DFT results

formula & theory & length of the new nitrogen–hydrogen bond in the second reaction product [angstrom] & Mayer bond order of the second product's new nitrogen–hydrogen bond & q$_{Hirshfeld}$(N) in product 2 [e] \\
\hline
the gas-phase abstraction SiH(CH3)3 + NH2 → Si(CH3)3 + NH3 & ωB97X-D3(BJ) & 1.01 & 1.00 & -0.33 \\